[HSE03] rhombohedral GeBi2Te4 (space group R-3m, No. 166), two-dimensional structure, 2 layers thick: calculated lowest direct band-gap energy E_dir = 0.886 eV; vs measured: bulk GeBi2Te4 (R-3m): band gap 0.2 eV (0 K)
[HSE06@PBE] monoclinic Ga2PAs(001) slab (space group C2/m, No. 12), d_slab = 6.7 Å: calculated lowest direct band-gap energy E_dir = 1.242 eV; vs measured: GaP0.5As0.5 (alloy, F-43m): smallest direct gap 2.04 eV (polycrystal, 1e+17 carriers per cm³, 300 K, electroreflectance)